Computed values

r2SCAN+rVV10 predicts that Sc2Ir6B (Fm-3m) has a DOS within ~0.4 eV of EF of 0.452 states/eV per atom.
WC gives Mg_i^{0} in Mg3Y3Au2Al (P-62m) (27-site supercell, all Δμ = 0 relative to the elemental phases) (remark: doubtful: it includes the strain energy of another functional's geometry) a defect formation energy of 2.19 eV.
MACE-MPA-0 (machine-learned potential) predicts that Fe2Pt(001) surface (I4_1/amd) (22.6 Å thin film) has an E_surf of 1.81 J/m2.
LDA gives Ga_Mo in 2H-molybdenum(IV) sulfide (P6_3/mmc) (substituted fraction x = 1/8) a calculated largest gap near EF of 0.568 eV and a calculated gap between the highest occupied and lowest unoccupied levels of 0.000 eV.
r2SCAN+D3(BJ) predicts that Mg2SeIBr (C2/m) has a modulus of rigidity (Hill average) of 13.11 GPa, a Hill Young's modulus EH of 33.71 GPa, an E_mix (ref. Mg2SeI2 and Mg2SeBr2, both P-3m1) of -0.521 meV atom⁻¹ and a Poisson's ratio (Voigt–Reuss–Hill average) of 0.286.
HISS gives the (010) surface of Rb2AgCl7 (C2/m) (10.3 Å film) (remark: doubtful: it includes the strain energy of another functional's geometry) an E_surf of 0.10 J/m2.
HSE06 gives In_Zn (site 2 of 2) in ScZn2BiO6 (R3) (substituted fraction x = 1/8) (remark: doubtful: the moment doesn't fit the electron count, so bands are partly filled on this k-mesh) a calculated largest gap near EF of 2.540 eV, a calculated gap between the highest occupied and lowest unoccupied levels of 0.000 eV, a net magnetic moment of the simulation cell (spin only) of 0.750 μB and a maximum local spin moment of 0.056 μB.
PBEsol predicts that ScPtGe(001) surface (Pnma) (3.7 Å thin film) has a calculated band-gap energy of 0.00 eV.
HSE06 predicts that the (001) surface of α-GaBr2 (Pnna) (5.0 Å film) has an ionization potential (IP) of 7.24 eV.
PBEsol predicts that HfAuIn(110) surface (I4/mmm) (7.2 Å thin film) has a DOS within ~0.2 eV of EF of 0.553 states/eV per atom.
PBEsol predicts that a neutral Sr vacancy in SrZnC2N4 (P21/m) (32-atom cell) (remark: doubtful) has a net magnetic moment of the simulation cell (spin only) of 0.428 μB and a maximum local spin moment of 0.032 μB.
rVV10 predicts that a 2D sheet of WReS3Se (Cm) (layer number N = 1) has a DOS within ~0.2 eV of EF of 0.525 states/eV per atom.